ordered Zr₀.₅Ti₀.₅N (P6̄m2), under biaxial strain of +1.5% in the (0001) plane, other dimensions fixed; DFT (PBEsol); mean NN distance 2.199 angstrom; shortest Ti nearest-neighbour distance 2.180 angstrom; longest Ti bond length in the first coordination shell 2.180 angstrom
Sn7Ge (P-43m), -1.5% biaxial strain in the (110) plane; PET-OMAD-S (machine-learned potential); average volume per atom 32.6 Å³/atom
D022 MoAl₃; optB88-vdW (remark: without LO-TO splitting); top zone-centre optical mode 359 cm^-1
zinc-blende boron monophosphide (F4̄3m); DFT (PBEsol); lattice parameter a 4.520 angstrom; calculated density 3.005 g/cc; mean NN distance 1.957 angstrom; vs observed: a = 4.538 Å (sphalerite, 298 K, low-temperature form), density 2.97 g/cm³ (cubic, theoretical density)
CoCu (P-6m2), -1.6% biaxial strain in the (11-20) plane; DFT (PBEsol); out-of-plane strain ε_⊥ for the (112̄0) orientation 1.577 %
CdHgSeTe (P3m1); DFT (PBE); average volume per atom 33.2 Å³/atom
Ta₃SeI₇ (P6₃mc); PET-MAD-S 1.6+D3(BJ) (machine-learned potential); min. optical phonon freq. at Γ (imag. as negative) 16.30 cm^-1
AlFeP₂S₆, two-dimensional crystal, uniaxial ε = +1.2% along the shortest lattice translation; DFT (PBEsol); E_vac − E_CBM 4.38 eV
Hf₂Zr₂C₃N (R3m); DFT (r2SCAN); DOS near E_F (about ±0.2 eV) 0.146 states/eV per atom
Mn₂Cu₃ (C2/m), biaxial ε_∥ = +3%, (001) plane; TPSS; net spin moment 1.38 μB per atom
indium monophosphide, biaxial ε_∥ = -1.5%, (001) plane; DFT (PBE); calculated E_gap 0.46 eV; vs observed: unstrained InP (zincblende, F-43m): band gap 1.34 eV (300 K, direct)
Sr₂OSe (R3̄m); DFT (r2SCAN); hole effective mass (harmonic mean over directions) 0.579 m_0
NbCoAl₂ (P4/mmm), under +1.5% shear between [110] and [001]; DFT (PBEsol); net spin moment 0.11 μB per atom
NbSSe (P3m1), biaxial ε_∥ = +2.4%, (0001) plane; AM05 (remark: doubtful); DOS near E_F (about ±0.4 eV) 0.722 states/eV per atom
Si₂GeN₄ (P2₁/m), under uniaxial strain of -1% in the [010] direction; GFN1-xTB (tight binding) (remark: without LO-TO splitting); top zone-centre optical mode 861 cm^-1
HgMgSe2 (P3m1); hybrid DFT (HSE06); calculated min. direct gap 1.160 eV